Calculated properties

When the (001) Fe5GeNi6 surface [Immm, no. 71] (10.5 Å thick) is calculated with HSE06 (remark: doubtful: the cells may be in different spin or electronic states, so their differences needn't come from the stated change), the net magnetic moment is 1.6 μB per atom.
When the (100) CoP2SrV surface [I-4m2, no. 119] (5.7 Å thick) is calculated with r²SCAN, the net magnetic moment is 0.4 μB per atom.
We ran MVS on the (001) surface of VMo2 [I4/mmm] (4.6 Å film) (remark: doubtful) and found that its net magnetic moment is 0.6 μB per atom.
We ran r²SCANh on CrRbSe2 [R3m, no. 160] and found that its net magnetic moment is 0.8 μB per atom.